Simulation summary

According to r2SCAN, W2MoCrN4 [P-3m1] (+1.5% uniaxial strain along [11-20]) (remark: doubtful) has a DOS near E_F (about ±0.2 eV) of 0.427 states/eV per atom.
At the optB88-vdW level, Mo3Al [R-3m] shows a DOS near E_F (about ±0.2 eV) of 0.830 states/eV per atom and a mean Fermi speed of 4.400 10⁵ m/s.
According to PBE, In2RhLi [Fm-3m] has a DOS near E_F (about ±0.2 eV) of 0.383 states/eV per atom, a mean Fermi speed of 8.790 10⁵ m/s, a ħω_p (directional average) of 6.822 eV and a direction-averaged ρλ of 9.606 10⁻¹⁶ Ω m².
At the LDA level, CrGe2S3 [Immm] (+1.2% uniaxial strain along [001]) shows a DOS near E_F (about ±0.2 eV) of 0.261 states/eV per atom, a degree of spin polarisation around E_F of 99.55 % and a highest spin moment of any atom of 3.918 Bohr magnetons.
According to WC, layered perovskite MoSr2O4 (+3% biaxial strain in the (001) plane) has a DOS near E_F (about ±0.2 eV) of 0.531 states/eV per atom.
At the r2SCAN level, InGa2Bi3 [I-4m2] shows a DOS near E_F (about ±0.2 eV) of 0.094 states/eV per atom.
At the PBEsol level, rock salt manganese monoxide (remark: not the ground state) shows a DOS near E_F (about ±0.2 eV) of 0.524 states/eV per atom, a mean Fermi speed of 4.391 10⁵ m/s, a degree of spin polarisation around E_F of 30.03 % and a highest spin moment of any atom of 4.130 Bohr magnetons. As measured, MnO (Fm-3m) has an ordered moment of 4.7 μB (rock-salt, for Mn).
According to PBE, PtPdSi [F-43m] (+1.5% uniaxial strain along [001]) (remark: doubtful) has a DOS near E_F (about ±0.2 eV) of 1.175 states/eV per atom, a mean Fermi speed of 3.368 10⁵ m/s, a strain energy per atom of -4.784 meV/atom and a uniaxial stress (tension positive) of 23.88 GPa.